Computed values

When ScYN₂ [C2] (biaxially strained by +2% in the (010) plane, cell otherwise fixed) is calculated with DFT (r2SCAN), the energy relative to the unstrained structure is 14.04 meV/atom and the ⟨σ_∥⟩ (tension positive) is 8.533 GPa.
When KOsO3 [Pm-3m] is calculated with hybrid DFT (HSE06), the Voigt-Reuss-Hill Poisson ratio ν_VRH is 0.297, the speed of sound (longitudinal, polycrystalline) is 6.811 km s⁻¹, the polycrystalline transverse sound velocity is 3.659 km s⁻¹ and the Debye characteristic temperature from elastic data is 538.1 K.
We ran DFT-PBEsol on Ba5Ga5Sn [P-6m2] (+2.4% biaxial strain in the (0001) plane) and found that its volume is 31.3 Å3/atom.
We ran DFT-PBEsol on Ni₄Zr₂HfAs₄ [Pm] and found that its volume is 15.7 Å3/atom.
When Co₂Fe₂Mn₃ [R3m] is calculated with MEAM (force field), the lowest Γ-point phonon frequency excluding acoustic modes (imaginary reported as negative) is 45.83 cm⁻¹.
We ran DFT (r2SCAN) on LuI3O9 [P21/c] (on the lattice of EuI3O9) and found that its bulk modulus is 24 GPa.
We ran AM05 on W₃TiS₆Se₂ [R3̄m] and found that its spectral reflectance at 589 nm is 33.36 %, its refractive index at 589 nm is 2.103, its extinction coefficient k at 589 nm is 1.730, its refractive index at 193 nm is 2.155 and its extinction coefficient k at 193 nm is 1.912.
We ran hybrid DFT (HSE06) on CrRuLaSi₂ [I4̄m2] and found that its average DOS within approximately ±0.2 eV of the Fermi level is 0.364 states/eV per atom, its spin polarization near E_F is -5.96 % and its largest single-site spin moment (m_max) is 3.135 μ_B.
When MgAgCaSr [Pm] is calculated with DFT-PBEsol, the volume is 31.3 Å3/atom.
We ran DFT (LDA) on CdK₂GeO₄ [I4̄] and found that its conduction-band effective mass is 0.38 m0.
When PbSnBe₂Sb₄ [I4̄] is calculated with optPBE-vdW, the theoretical energy gap is 0.00 eV.
When Y₂CaSrO₈ [Cm] is calculated with DFT-PBEsol, the volume is 13.9 Å3/atom.
When Sr2Ca2SiGe [Imma] (-1.5% biaxial strain in the (001) plane) is calculated with hybrid DFT (HSE06), the length of lattice vector a is 6.893 Å, the length of lattice vector b is 6.892 Å, the lattice parameter c is 15.74 Å, the density is 3.164 g/cm^3, the avg. NN distance r_NN is 3.082 Å and the shortest center-to-vertex distance in the Ge coordination polyhedron is 3.051 Å.
When CuAg [P4/mmm] is calculated with OFR2, the volume is 14.1 Å3/atom.
When C₅H₁₃Cl₃N₂Mn [P2₁] is calculated with HSE06+D3 (remark: doubtful), the conduction-band effective mass is 4.27 m0.
When Sn₂MgBaO₆ [R3] is calculated with MS1, the harmonic mean of the directional hole effective masses is 2.766 m0.